{"compound": "monoclinic zirconium dioxide", "space_group": "P2_1/c", "system": "H_{i}–La_{Zr} pair, defect charge -2, C1 point symmetry", "method": "r2SCAN meta-GGA", "average distance between the defect H and its 2 neighbouring Zr atoms in a supercell of 72 lattice sites sampled at a single k-point [Å]": 2.100, "total magnetic moment (spin contribution) [Bohr magnetons]": 0}